| formula | system | method | average interfacial Mo-F bond length (added atoms to substrate) [angstrom] |
|---|---|---|---|
| bcc Mo(110) surface with randomly deposited F at a coverage of 8.0 atoms/nm² after annealing | ensemble average over 2 supercells, each 112 Å² in surface area | DFT-r2SCAN | 2.23 |
| mixed molybdenum/silicon-terminated (100) surface of the A15 compound Mo3Si after adsorption of one F atom per simulation cell | periodic surface cell of 95 Å² | DFT-r2SCAN | 2.10 |